Simulation summary

LAK on r2SCAN geometries predicts that a Zn atom (bonded to 4 O at 1.91 to 2.03 Å) in amorphous InGaZnO4 quenched at 3 K/ps (defect-free, quenched sample 7) (remark: such values missed their lab check; a learned potential made the glass) has a ⁶⁷Zn quadrupolar coupling constant C_Q of 17.2 MHz.